Calculated properties

1. Pd3Pb2Sb (10-10) surface (space group P6_3/mmc): r²SCAN surface energy 0.74 J/m²
2. Gd2CuTiO6 (space group P21/m), (121) surface: r²SCAN surface energy 1.13 J/m²
3. AlSiS (space group R-3m), (0001) surface: r2SCAN+D4 surface energy 0.11 J/m²
4. tungsten(VI) oxytetrafluoride (140) surface (space group I4/m): r2SCAN+U+rVV10 surface energy 0.13 J/m²
5. Tl2MgNiAl4F18 (space group P-1), (1-10) surface: r²SCAN surface energy 0.73 J/m²
6. Pd2Ga2O7 (space group C2/m), (100) surface: r²SCAN surface energy 1.05 J/m²
7. Be2NiO3 (010) surface (space group Cmc2_1): r²SCAN surface energy 1.24 J/m²
8. VSi2 (space group Fddd), (100) surface: r²SCAN surface energy 2.11 J/m²
9. MgIr3O8 (space group Cmmm), (100) surface: r²SCAN surface energy 1.19 J/m²
10. BaCu3AuTe2 (space group P21/m), (013) surface: r²SCAN surface energy 0.45 J/m²
11. FeAl4N5 (121) surface (space group I-4): r²SCAN (remark: may be polar) surface energy 2.64 J/m²
12. Rb2SnCl2F2 (011) surface (space group Pnma): r2SCAN+rVV10 surface energy 0.17 J/m²
13. GdFeNi4 (11-21) surface (space group P6/mmm): r²SCAN surface energy 2.10 J/m²
14. (ClF2)(BF4) (space group Amm2), (122) surface: r2SCAN+rVV10 (remark: perhaps lowered by a distortion) surface energy 0.16 J/m²
15. Ni2BeAl (210) surface (space group Fm-3m), no spin: r²SCAN surface energy 2.34 J/m²
16. MgHf3S6 (space group C2/m), (10-1) surface: r2SCAN+rVV10 surface energy 0.71 J/m²
17. Zr4Ni4GaGe2As (111) surface (space group I-42m), no spin: r²SCAN (remark: may be polar) surface energy 2.20 J/m²
18. TaNi2B2 (112) surface (space group I4/mmm): r²SCAN surface energy 2.69 J/m²
19. Te8S (space group C2), (100) surface: r²SCAN surface energy 0.10 J/m²
20. Zr3Si2 (310) surface (space group P4/mbm): r²SCAN surface energy 2.14 J/m²
21. Nb2Ni (115) surface (space group Fmmm), no spin: r²SCAN surface energy 2.57 J/m²
22. trifluorosulfonium tetrafluoroborate (110) surface (space group P-4): r2SCAN+rVV10 surface energy 0.09 J/m²
23. HfZr2N4 (space group Fd-3m), (100) surface: r²SCAN surface energy 1.21 J/m²
24. ScWB4 (space group Cmmm), (010) surface: r²SCAN surface energy 2.45 J/m²
25. Ga4BiSb3 (space group R3m), (11-20) surface: r²SCAN surface energy 0.51 J/m²
26. ordered BeTe0.5Se0.5 (010) surface (space group Pna2_1): r2SCAN+rVV10 surface energy 0.57 J/m²
27. Sn2Ge (102) surface (space group P4_2/ncm): r²SCAN surface energy 0.78 J/m²
28. Cu37Ga9Si6 (11-20) surface (space group R3m): r²SCAN surface energy 1.21 J/m²
29. Mn3Al4Ge2 (001) surface (space group C2): r²SCAN surface energy 0.93 J/m²
30. Ti3Mo4C7 (01-15) surface (space group R3m): r²SCAN surface energy 2.94 J/m²
31. Cu4SiS5 (121) surface (space group I-4): r²SCAN surface energy 0.62 J/m²
32. GaAs5 (100) surface (space group Pbam): r2SCAN+rVV10 surface energy 0.21 J/m²